DFT results

[PBEsol] hexagonal WRu3 [P63/mmc, #194]: PBEsol orientation-averaged coefficient of linear thermal expansion α at 300 K in the full quasiharmonic approximation = 6.6 10⁻⁶/K, degree of cancellation of the positive part of the thermal expansion by negative-γ phonon modes at 300 K with the PBEsol functional = 0.00 %
[r2SCAN] tetragonal LiMgMn2GeAs(0 0 1) surface [P4mm, #99]: surface energy σ = 0.58 J m-2
[HSE06] rhombohedral cadmium carbodiimide [R-3m, #166]: net spin moment = 0.00 μ_B/atom
[PBEsol] tetragonal MgTi4N4 [I4/mmm, #139]: formation energy from the elements = -1.63 eV per atom
[r2SCAN] rhombohedral Be2PH(01-12) surface [R-3m, #166]: ionisation energy = 5.92 eV
[r2SCAN] orthorhombic BaMg2Bi2(1 0 1) surface [Pnma, #62]: surface energy σ = 0.53 J m-2
[r2SCAN+U] orthorhombic MnFe3O5 [Cmcm, #63] (remark: without scattering by spins): BTE-calculated LTC along the a axis at 300 K using r2SCAN+U = 6.96 W/(m K), b-axis κL at 300 K from the phonon BTE with r2SCAN+U = 4.74 W/(m K), κph ∥ c (300 K, BTE, r2SCAN with Hubbard U) = 3.74 W/(m K), lattice thermal conductivity along the most conductive direction at 300 K (BTE, r2SCAN+U) = 6.96 W/(m K), directionally averaged isotopically pure lattice thermal conductivity κ_lat at 300 K from the Boltzmann transport equation with r²SCAN+U = 5.15 W/(m K)
[r2SCAN] rhombohedral CsAuZn2 [R3m, #160]: net spin moment = 0.00 μ_B/atom